Experiment gives As2Se3 (phase not stated) a formation enthalpy of -103 kJ/mol, or -0.2135 eV/atom (single crystal, 298.15 K, uncertainty 21 kJ/mol, direct synthesis calorimetry). When As₂Se₃ (space group C2/m, monoclinic) is calculated with r2SCAN+rVV10, the heat of formation is -0.1 eV per atom.

When PtLaSi (space group I4₁md, tetragonal) is calculated with r2SCAN+rVV10, the net magnetization is 0.0 μ_B/atom.